Calculated properties

1. SrLaGa4 in P6/mmm, interstitial B: r2SCAN B–host binding energy for a single guest atom -1.78 eV, volume change on inserting one B atom 4.7 Å^3, B-induced change in net cell magnetic moment (one atom added) 0.00 μ_B
2. Mg4Al3Cr4SbS16 in P2/m, (100) surface: r2SCAN (remark: may be polar) specific surface energy 0.77 J/m²